DFT results

ωB97X-D3(BJ) gives gaseous SeCl(OtBu) (name: (tert-butoxo)chloroselenium) a Hirshfeld charge q(Se) of 0.19 e, a Hirshfeld charge q(Cl) of -0.12 e and a Hirshfeld charge on the tert-butoxide ligand of -0.07 e.